DFT results

| Compound | Space group | Method | Result |
|---|---|---|---|
| ScZrNiZn | F-43m, #216 | r2SCAN meta-GGA | interband contribution to ε_2 at 0.5 eV 87; interband contribution to ε_2 at 0.75 eV 35; interband contribution to ε_2 at 1 eV 26; interband contribution to ε_2 at 1.25 eV 20; interband contribution to ε_2 at 1.5 eV 15; interband contribution to ε_2 at 2 eV 10 |
| MgCuAgZn | F-43m, #216 | r2SCAN meta-GGA | interband contribution to ε_2 at 0.5 eV 47; interband contribution to ε_2 at 0.75 eV 9.5; interband contribution to ε_2 at 1 eV 3.5; interband contribution to ε_2 at 1.25 eV 1.7; interband contribution to ε_2 at 1.5 eV 0.96; interband contribution to ε_2 at 2 eV 2.4 |
| Rh4Zn3Sn | R-3m, #166 | r2SCAN meta-GGA | interband contribution to ε_2 at 0.5 eV 20; interband contribution to ε_2 at 0.75 eV 15; interband contribution to ε_2 at 1 eV 16; interband contribution to ε_2 at 1.25 eV 19; interband contribution to ε_2 at 1.5 eV 19; interband contribution to ε_2 at 2 eV 19 |
| Fe2Rh3Cu | P4/mmm, #123 | r2SCAN meta-GGA | interband contribution to ε_2 at 3 eV 20; interband contribution to ε_2 at 5 eV 6.2 |
| CsCl-type YTl | - | r2SCAN meta-GGA | interband contribution to ε_2 at 0.5 eV 16; interband contribution to ε_2 at 0.75 eV 36; interband contribution to ε_2 at 1 eV 51; interband contribution to ε_2 at 1.25 eV 38; interband contribution to ε_2 at 1.5 eV 28; interband contribution to ε_2 at 2 eV 26 |
| NbPd2Ag | P4/mmm, #123 | r2SCAN meta-GGA | interband contribution to ε_2 at 0.5 eV 79; interband contribution to ε_2 at 0.75 eV 44; interband contribution to ε_2 at 1 eV 30; interband contribution to ε_2 at 1.25 eV 29; interband contribution to ε_2 at 1.5 eV 27; interband contribution to ε_2 at 2 eV 17 |
| Sr2Rh2Cd | Immm, #71 | r2SCAN meta-GGA | interband contribution to ε_2 at 0.5 eV 32; interband contribution to ε_2 at 0.75 eV 23; interband contribution to ε_2 at 1 eV 19; interband contribution to ε_2 at 1.25 eV 17; interband contribution to ε_2 at 1.5 eV 20; interband contribution to ε_2 at 2 eV 13 |
| Sc2NiRh3 | R-3m | r2SCAN meta-GGA | interband contribution to ε_2 at 0.5 eV 97; interband contribution to ε_2 at 0.75 eV 73; interband contribution to ε_2 at 1 eV 53; interband contribution to ε_2 at 1.25 eV 45; interband contribution to ε_2 at 1.5 eV 38; interband contribution to ε_2 at 2 eV 34 |
| Y3Ru2Cu | P4/mmm, #123 | r2SCAN meta-GGA | interband contribution to ε_2 at 0.5 eV 71; interband contribution to ε_2 at 0.75 eV 50; interband contribution to ε_2 at 1 eV 29; interband contribution to ε_2 at 1.25 eV 23; interband contribution to ε_2 at 1.5 eV 18; interband contribution to ε_2 at 2 eV 17 |
| CuHf4S8 | F-43m, #216 | r2SCAN meta-GGA | interband contribution to ε_2 at 0.5 eV 0.64; interband contribution to ε_2 at 0.75 eV 0.41; interband contribution to ε_2 at 1 eV 0.58; interband contribution to ε_2 at 1.25 eV 0.72; interband contribution to ε_2 at 1.5 eV 1.1; interband contribution to ε_2 at 2 eV 1.5 |
| V3GeN | Cmcm, #63 | r2SCAN meta-GGA | interband contribution to ε_2 at 0.5 eV 71; interband contribution to ε_2 at 0.75 eV 50; interband contribution to ε_2 at 1 eV 40; interband contribution to ε_2 at 1.25 eV 37; interband contribution to ε_2 at 1.5 eV 32; interband contribution to ε_2 at 2 eV 24 |
| HgSn2Bi2 | P4/mbm, #127 | r2SCAN+rVV10 | interband contribution to ε_2 at 0.5 eV 95; interband contribution to ε_2 at 0.75 eV 56; interband contribution to ε_2 at 1 eV 47; interband contribution to ε_2 at 1.25 eV 43; interband contribution to ε_2 at 1.5 eV 39; interband contribution to ε_2 at 2 eV 38 |
| Hf3Zr2NbN6 | C2/m, #12 | r2SCAN meta-GGA | interband contribution to ε_2 at 3 eV 2.5; interband contribution to ε_2 at 5 eV 3.3 |
| EuPtH6 | R-3m | r2SCAN meta-GGA | interband contribution to ε_2 at 0.5 eV 5.0; interband contribution to ε_2 at 0.75 eV 3.8; interband contribution to ε_2 at 1 eV 3.3; interband contribution to ε_2 at 1.25 eV 2.6; interband contribution to ε_2 at 1.5 eV 1.7; interband contribution to ε_2 at 2 eV 0.69 |
| MgTa4Rh5 | P4/mmm | r2SCAN meta-GGA | interband contribution to ε_2 at 3 eV 16; interband contribution to ε_2 at 5 eV 11 |
| Li8Hg2In | R-3m | r2SCAN meta-GGA | interband contribution to ε_2 at 0.5 eV 90; interband contribution to ε_2 at 0.75 eV 40; interband contribution to ε_2 at 1 eV 23; interband contribution to ε_2 at 1.25 eV 12; interband contribution to ε_2 at 1.5 eV 6.6; interband contribution to ε_2 at 2 eV 3.1 |
| La2Rh6P | Fm-3m, #225 | r2SCAN meta-GGA | interband contribution to ε_2 at 0.5 eV 48; interband contribution to ε_2 at 0.75 eV 32; interband contribution to ε_2 at 1 eV 17; interband contribution to ε_2 at 1.25 eV 15; interband contribution to ε_2 at 1.5 eV 27; interband contribution to ε_2 at 2 eV 19 |
| Y8Ge3TeSe4 | R-3m, #166 | r2SCAN+rVV10 | interband contribution to ε_2 at 3 eV 7.8; interband contribution to ε_2 at 5 eV 7.9 |
| Zr2Se | P63/mmc, #194 | r2SCAN meta-GGA | interband contribution to ε_2 at 3 eV 12; interband contribution to ε_2 at 5 eV 9.5 |
| Ba4NiGa3 | Pmm2, #25 | r2SCAN meta-GGA | interband contribution to ε_2 at 3 eV 9.1; interband contribution to ε_2 at 5 eV 3.9 |
| SrAgGa3 | I-4m2, #119 | r2SCAN meta-GGA | interband contribution to ε_2 at 3 eV 13; interband contribution to ε_2 at 5 eV 5.2 |
| CuSnAs2 | Pmn21, #31 | r2SCAN meta-GGA | interband contribution to ε_2 at 0.5 eV 27; interband contribution to ε_2 at 0.75 eV 22; interband contribution to ε_2 at 1 eV 11; interband contribution to ε_2 at 1.25 eV 12; interband contribution to ε_2 at 1.5 eV 14; interband contribution to ε_2 at 2 eV 11 |
| Mn2Ni4GaAl | P4/mmm | r2SCAN meta-GGA | interband contribution to ε_2 at 0.5 eV 11; interband contribution to ε_2 at 0.75 eV 8.7; interband contribution to ε_2 at 1 eV 8.4; interband contribution to ε_2 at 1.25 eV 7.5; interband contribution to ε_2 at 1.5 eV 9.1; interband contribution to ε_2 at 2 eV 13 |
| Li2Nd2Si3 | Cmcm, #63 | r2SCAN meta-GGA | interband contribution to ε_2 at 3 eV 14; interband contribution to ε_2 at 5 eV 9.1 |